Simulation summary

Task: estimate the r2SCAN+rVV10 result for Ce1 K1 O6 Rb1 Te1 in R3.
Answer: atomic volume 17.3 Å³ per atom

Q: What does r2SCAN+rVV10 give for Ag1 Bi2 K5 in R3̄m?
A: The atomic volume is 38.1 Å³ per atom.

Task: estimate the DFT (r2SCAN) result for Pt1 Ti1 Zn2 in F4̄3m.
Answer: atomic volume 14.5 Å³ per atom

Task: estimate the DFT (r2SCAN) result for Ag6 S5 in P1.
Answer: atomic volume 26.6 Å³ per atom

Q: What does hybrid DFT (HSE06) give for Ga1 Ge1 H1 Sr1 in P3m1?
A: The atomic volume is 19.2 Å³ per atom.

Task: estimate the r2SCAN+rVV10 result for K2 P2 Pt1 in Cmcm.
Answer: atomic volume 25.7 Å³ per atom

Q: What does DFT (r2SCAN) give for Na1 O4 Rb1 Zn3 in Cm?
A: The atomic volume is 13.7 Å³ per atom.

Task: estimate the DFT (r2SCAN) result for F1 La1 O5 Ti2 in Cm.
Answer: atomic volume 13.4 Å³ per atom